Simulation summary

Calculations on PdBa2O4 (space group Cmmm) with r²SCAN yield a computed Eg (direct) of 0.557 eV.